Simulation summary

With DFT (r2SCAN), we obtain for Cr2Ir3 [P-3m1] a net magnetic moment of 0.0 μB/atom.

Calculations on rhombohedral elemental phosphorus with optB86b-vdW yield a net magnetic moment of 0.0 μB/atom.